GeS, 2D slab by DFT-PBEsol => m$_h$* (harmonic average over directions) 0.185 m₀
orthorhombic Ti$_4$PtAl$_7$ (Pmmm) by DFT-PBE => theoretical energy band gap 0.0 eV